Calculated properties

compound & system & method & mean bond length from Hf to the ligand's N [Å] & mean bond length from Hf to hydroxide [Å] & mean bond length from Hf to water [Å] & number of hydrogen bonds donated to the outer waters & number of hydrogen bonds accepted from the outer waters \\
\hline
[Hf(NCS)(OH)$_{3}$(H$_{2}$O)$_{2}$] in water & octahedral, singlet, ligand bound by 1 N; ligand, in any protonation state: thiocyanate & B3LYP-D4/C-PCM with 12 explicit outer waters & 2.220 & 2.030 & 2.292 & 6 & 7 \\